We ran transition-state theory on HSE06-D3(BJ)//r2SCAN+rVV10 with a CCSD(T) cluster correction on the reaction O-H* + GeCl4 + H2O → O-GeCl3* + HCl + H2O (first ligand exchange) on SiO$_{2}$(101) (α-cristobalite, 4.9 single silanols/nm²) (1.63 nm² cell) (remark: r2SCAN+rVV10 missed its lab check on barriers; a higher saddle may lie on the way; a lower path may exist; the products lie above the transition state) and found that its log10(k$_{f}$/s⁻¹) at 100 °C starting from the adsorbed pre-reaction complex is 0.1, its log10(k$_{f}$/s⁻¹) at 200 °C starting from the adsorbed pre-reaction complex is 2.5, its log10(k$_{f}$/s⁻¹) at 300 °C starting from the adsorbed pre-reaction complex is 4.0 and its log10(k$_{f}$/s⁻¹) at 400 °C starting from the adsorbed pre-reaction complex is 5.1.